Simulation summary

| formula | system | functional | remark | result |
|---|---|---|---|---|
| the reaction SiI2OCH3* → CH3O* + SiI2* on Si-terminated ZrSi2(021) (axes c < a < b) | - | r2SCAN+rVV10//rev-vdW-DF2 | the same calculation in rev-vdW-DF2 missed its lab check; a lower path, on which other bonds change too, may exist | forward activation barrier from the adsorbed reactant 1.08 eV |
| the reaction Cu(P(CH3)3)(acac)* → Cu(CH3C(O)CHC(CH2)O)(P(CH3)3)* + H* on Al-terminated θ-CuAl2(001) precovered with 15.9 Al per nm² | 1.83 nm² cell, acac: acetylacetonate | RPBE//rev-vdW-DF2 | an adsorbed state may be short-lived; the surface itself rearranges | forward activation barrier from the adsorbed reactant 1.09 eV |
| elementary step CH3CH(CH3)OH* → CH3C(CH3)OH* + H* on N(CH3)2-covered Mo(110) with 4.5 preadsorbed N(CH3)2 per nm² | 1.12 nm² surface supercell | rev-vdW-DF2 | this method missed its lab check on clean surfaces' barriers; the layer rearranges into a higher form than its reference, and a lower one may exist | forward activation barrier from the adsorbed reactant 1.79 eV; apparent activation energy relative to the gas-phase reactant 1.46 eV |
| H abstraction from adsorbed AlH3(N(CH3)3) to give adsorbed AlH2(N(CH3)3) and adsorbed H on Ru(0001) with 9.8 O nm⁻² preadsorbed | 1.02 nm² surface supercell | optB88-vdW//rev-vdW-DF2 | the same calculation in rev-vdW-DF2 missed its lab check on clean surfaces' barriers; it may split as it lands; the layer rearranges into a higher form than its reference, and a lower one may exist | forward activation barrier from the adsorbed reactant 0.52 eV |
| reaction AlH(MeCp)* → Al(MeCp)* + H* on Al-terminated D023-ZrAl3(110) | - | rev-vdW-DF2 | this method missed its lab check | forward activation barrier from the adsorbed reactant 0.21 eV |
| the reaction Hf(NH)Cl2* → Hf(NH)Cl* + Cl* on Hf/N-terminated HfN(100) | - | optB88-vdW//rev-vdW-DF2 | the same calculation in rev-vdW-DF2 missed its lab check | forward activation barrier from the adsorbed reactant 0.44 eV |
| reaction Sc(N(CH3)2)3* → Sc(CH3NCH2)(N(CH3)2)2* + H* on Al/Sc-terminated Al3Sc(111) precovered with 3.4 N(CH3)2 per nm² | 2.03 nm² surface supercell | optB88-vdW//rev-vdW-DF2 | the same calculation in rev-vdW-DF2 missed its lab check on clean surfaces' barriers; the layer rearranges into a higher form than its reference, and a lower one may exist; an adsorbed state may be short-lived; the surface itself rearranges | forward activation barrier from the adsorbed reactant 0.78 eV |
| the reaction Ti(CH3)Cl3* → Ti(CH3)Cl2* + Cl* on Al-terminated γ-TiAl(110) precovered with 8.8 Cl per nm² | 1.37 nm² cell | RPBE//rev-vdW-DF2 | the surface itself rearranges; the layer rearranges into a lower form than its reference; an adsorbed state may be short-lived; counts from the reactant's rearranged layer; the top may be too high, as its layer is in a higher form than the reactant's; the search may have missed a lower arrangement of the layer; may include a further rebuilding of the surface; the layer is metastable; only an estimate, as no saddle converged; the reactant is unbound in this method, so this means little | forward activation barrier from the adsorbed reactant 4.50 eV |
| elementary step SiFI* + * → SiF* + I* on Mo5Si3(110) with Si termination | - | RPBE//rev-vdW-DF2 | - | forward activation barrier from the adsorbed reactant 0.37 eV |
| RhO(CH2CHCHCH2)(ads) → RhO(ads) + CH2CHCHCH2(ads) on Rh(100) | - | rev-vdW-DF2 | this method missed its lab check | forward activation barrier from the adsorbed reactant 0.42 eV |
| reaction Cu(iPr-amd)* → Cu(CH3CH(CH3)NC(CH2)NCH(CH3)CH3)* + H* on Al/Cu-terminated η2-CuAl(001) (axes b < c < a) | iPr-amd: N,N'-diisopropylacetamidinate | optB88-vdW//rev-vdW-DF2 | the same calculation in rev-vdW-DF2 missed its lab check | forward activation barrier from the adsorbed reactant 1.24 eV; apparent activation energy relative to the gas-phase reactant -3.20 eV |
| Cl loss from adsorbed Al(CH3)2Cl to give Al(CH3)2* and Cl* on the Al/Ni termination of NiAl(110) after preadsorption of 8.5 CO/nm² | 0.94 nm² surface supercell | RPBE//rev-vdW-DF2 | the saddle has no imaginary mode on a rigid slab; the reactant is unbound in this method, so this means little | forward activation barrier from the adsorbed reactant 0.28 eV |
| elementary step *CH3CH2CH2CH → *CH3CH2CH2C + *H on the Si/Ti-terminated (131) facet of TiSi2 (C54 structure, a < b < c) | - | optB88-vdW//rev-vdW-DF2 | the same calculation in rev-vdW-DF2 missed its lab check | forward activation barrier from the adsorbed reactant 0.83 eV |
| reaction Al(C2H5)(Cp)* → Al(Cp)* + C2H5* on Al-terminated Ni2Al3(10-11) | - | optB88-vdW//rev-vdW-DF2 | the same calculation in rev-vdW-DF2 missed its lab check; an adsorbate's ring lies on the surface, and has nearly left its metal; the barrier may be far too high, as the path may not begin at the reactant's lowest pose | forward activation barrier from the adsorbed reactant 0.72 eV |
| SiH3Cl(ad) → SiH3(ad) + Cl(ad) on Co/Si-terminated CoSi(100) precovered with 13.7 × 10¹⁴ Si atoms/cm² | 1.17 nm² surface supercell | optB88-vdW//rev-vdW-DF2 | the same calculation in rev-vdW-DF2 missed its lab check on clean surfaces' barriers | forward activation barrier from the adsorbed reactant 0.67 eV; reverse activation barrier from the separately adsorbed products 1.80 eV; apparent activation energy relative to the gas-phase reactant 0.23 eV |
| the reaction IrH(CO)4* → Ir(CO)4* + H* on Ir(111) precovered with 5.8 NH per nm² | 1.03 nm² cell | rev-vdW-DF2 | this method missed its lab check on clean surfaces' barriers; the layer rearranges into a higher form than its reference, and a lower one may exist; an adsorbed state may be short-lived | forward activation barrier from the adsorbed reactant 0.11 eV |